First-principles data

LiPt₃Sn₂ (space group No. 166) by r²SCAN => net spin moment 0.00 μB/atom
Ba₂ZnTeO₆ (space group No. 166) by HSE => net spin moment 0.00 μB/atom
Cs₂S (space group No. 194) by r2SCAN+rVV10 => net spin moment 0.00 μB/atom
PaZrPt₄ (space group No. 107) by r²SCAN => net spin moment 0.00 μB/atom
Ba₂Sr₂Tl (space group No. 139) by GGA-PBEsol => net spin moment 0.00 μB/atom
LiAuZn (space group No. 156) by r²SCAN => net spin moment 0.00 μB/atom
Pb₃As₂ (space group No. 166) by r²SCAN => net spin moment 0.00 μB/atom
K₃CaIrH₆ (space group No. 149) by r²SCAN => net spin moment 0.00 μB/atom